Simulation summary

According to RPA@r2SCAN, hcp Cr (P63/mmc) has a structural energy difference ΔE relative to the bcc phase of 423.6 meV atom⁻¹.